Crystal; Symmetry; System; Theory; N↑ − N↓ in the atom's Voronoi cell [electrons]
monoclinic HfO2; P21/c; W substitutional on Hf next to interstitial H, charge +1, spin 1, about C1 symmetry, nucleus: Hf with 7 O at 2.04 to 2.25 Å, 3.36 Å from the atom with the most spin, the lower in isotropic coupling's size of 2 such; DD-PBE0 on HSE06 geometries; 0.004